Calculated properties

When the (100) surface of Sc2Au2Zn3 in C2/m (4.4 Å film) is calculated with HSE06 (remark: doubtful: it includes the strain energy of another functional's geometry), the γ_surf is 1.31 J/m².
We ran WC on a neutral vacant Ga site (site 2 of 3) in In2Ga5As2Sb5 in Imm2 (28-atom host supercell, chemical potentials taken from the elemental phases) (remark: doubtful: it includes the strain energy of another functional's geometry) and found that its defect formation enthalpy ΔHf is 2.37 eV.
When iron arsenide (Fe5As) in Cmmm is calculated with PBEsol, the bulk modulus B is 191 GPa.
When Li at a substitutional site in rhombohedral Sb in R-3m (1-in-32 replacement) is calculated with PBEsol, the substitution energy is 0.00 eV.
We ran HISS on a neutral Ti-on-Hf antisite in HfTi2SiO8 in Cmm2 (48-atom cell) and found that its calculated widest DOS gap near the Fermi level EF is 4.090 eV and its calculated ε(lowest unoccupied) − ε(highest occupied) is 4.090 eV.
When MnFe3Ni in I4mm is calculated with HSE06, the calculated electronic band gap is 0.00 eV.
We ran r²SCAN+D3(BJ) on a 2D form of 1T-SnS2 (1 ML) and found that its electron affinity χ is 5.12 eV. Experiment gives SnS2 (P-3m1) an electron affinity of 4.24 eV.
We ran r²SCAN+SOC on the (11-20) surface plane of yttrium carbide (Y3C2) in R-3m (9.0 Å thick film) and found that its density of electronic states g(E) within roughly 0.2 eV on either side of the Fermi level is 0.339 states/eV per atom.